Simulation summary

At the rMS-RPBEl level, Au_Zn (4-fold site) in Ba2AgZn3Sb4 (space group C222, #21) (1 out of 9) shows a density of states within about 0.4 eV of the Fermi level of 0.232 states/eV per atom.

At the PBEsol level, Fe5Co3 (space group P4/mmm, #123) shows a density of states within about 0.4 eV of the Fermi level of 0.693 states/eV per atom, a spin polarisation near the Fermi level of -35.55 % and a largest spin moment on one atom of 2.706 μB.

At the LDA level, Ag8Al3 (space group C2/m, #12) shows a density of states within about 0.4 eV of the Fermi level of 0.268 states/eV per atom.

At the PBEsol level, Ga_Al (site 4 of 6) in RhCo2Ni3Al6 (space group P4mm, #99) (1 out of 24) shows a density of states within about 0.4 eV of the Fermi level of 0.464 states/eV per atom, a spin polarisation near the Fermi level of 2.92 % and a largest spin moment on one atom of 0.154 μB.

According to PBEsol, neutral v_Ir in V6IrAl (space group Pm-3, #200) (32-atom simulation cell) has a density of states within about 0.4 eV of the Fermi level of 1.101 states/eV per atom.

At the r2SCAN+D3(BJ) level, Ti2VSi6 (space group C222) shows a density of states within about 0.4 eV of the Fermi level of 0.345 states/eV per atom.

At the r2SCAN level, IrCo5Al6 (space group C2/m, #12) shows a density of states within about 0.4 eV of the Fermi level of 0.431 states/eV per atom.

At the r2SCAN+D3(BJ) level, Se substituting for S (site 3 of 6) in HfTaSnS6 (space group P3m1) (1 in 24) shows a density of states within about 0.4 eV of the Fermi level of 0.230 states/eV per atom.

According to HSE06, neutral V_Ba (13-fold site) in Ba5Bi2P (space group P-1, #2) (32-atom simulation cell) has a density of states within about 0.4 eV of the Fermi level of 0.300 states/eV per atom.

At the HSE06 level, a neutral Al-on-La antisite (site 1 of 5) in La14YAl (space group P4/mmm) (32-atom cell) shows a density of states within about 0.4 eV of the Fermi level of 1.156 states/eV per atom.

At the TASK level, vanadium substituting for niobium in 2H-niobium(IV) sulfide (1 out of 8) shows a density of states within about 0.4 eV of the Fermi level of 0.411 states/eV per atom, a spin polarisation near the Fermi level of -4.18 % and a largest spin moment on one atom of 1.747 μB.

At the r2SCAN level, Cd_Zn in FeIr2Zn (space group P4/mmm, #123) (1 out of 8) shows a density of states within about 0.4 eV of the Fermi level of 0.678 states/eV per atom, a spin polarisation near the Fermi level of -0.11 %, a net spin moment of the cell of 0.158 μB and a largest spin moment on one atom of 2.944 μB.